monoclinic HfO$_2$, interstitial oxygen (O$_\text{i}$), ground-state configuration in each charge state
functional: HSE06
remark: not checked against measurements
lowest principal value of the elastic dipole (positive if it expands the crystal) (charge -2, Fermi level at the valence band top): -1.2 eV
middle principal value of the elastic dipole (positive if it expands the crystal) (charge -2, Fermi level at the valence band top): 2.2 eV
highest principal value of the elastic dipole (positive if it expands the crystal) (charge -2, Fermi level at the valence band top): 10.0 eV

4H-SiC (P6$_3$mc), interstitial nitrogen atom (N$_\text{i}$), ground-state configuration in each charge state
functional: HSE06
remark: not checked against measurements
lowest principal value of the elastic dipole (positive if it expands the crystal) (charge 0): 8.6 eV
middle principal value of the elastic dipole (positive if it expands the crystal) (charge 0): 8.6 eV
highest principal value of the elastic dipole (positive if it expands the crystal) (charge 0): 31.6 eV